DFT results

When the Yb-Zn compound Yb2Zn17 in R-3m, rhombohedral is calculated with r²SCAN, the temperature coefficient of resistivity (TCR) due to electron-phonon scattering at 300 K, calculated with r2SCAN is 0.351 % per K.